First-principles data

Ti3Ru2 (P4/mmm), (110) surface, 6.5 Å film
functional: DFT (r2SCAN)
WF: 4.47 eV

Pt5Ti, slab model of the (100) surface, ~10 Å thick, outermost Pt replaced by Co
functional: DFT (r2SCAN)
remark: doubtful
WF: 4.00 eV

Ag3Au2, slab model of the (100) surface, ~10 Å thick, outermost Ag replaced by Cd
functional: DFT (PBEsol)
WF: 4.55 eV

(001)-oriented Au3Y surface (Pmmn), 5.1 Å thick film
functional: DFT (r2SCAN)
remark: doubtful
WF: 4.22 eV